When B at the Si position (B_{Si}) in AgInSiS₄ [I4̄, No. 82] is calculated with the study of a defect (r2SCAN, against HSE06's band edges, with one trapped carrier's self-interaction removed), the defect formation energy E_f (EF at midgap, most favorable chemical potentials) is 0.60 eV.
When (NO₂)SbF₆ (nitryl hexafluoroantimonate) [Cmmm, No. 65] is calculated with HSE, the calculated band gap is 6.04 eV.
When KSc₂Hf₃B₈O₂ [R3̄m, No. 166] is calculated with r²SCAN, the formation energy is -1.48 eV per atom.
We ran a learned potential (on structures that it relaxed and DFT didn't) on corundum-type dititanium trioxide (ion: Cu, by: interstitial, directions: 1) and found that its Em (Cu_i, lowest-barrier path, MLIP) is 2.35 eV.